Calculated properties

| Formula | Theory | Result |
|---|---|---|
| H in W with 5 ppm vacancies at 475 °C | PBE with harmonic transition-state theory and trapping | log₁₀ of the effective diffusivity D_eff in m²/s -11.98 |
| H in Cu–2 ppm Ca at 150 °C | PBE with harmonic transition-state theory and trapping | log₁₀ of the effective diffusivity D_eff in m²/s -10.59; base-10 logarithm of the permeability coefficient in mol/(m s Pa^½) -16.38 |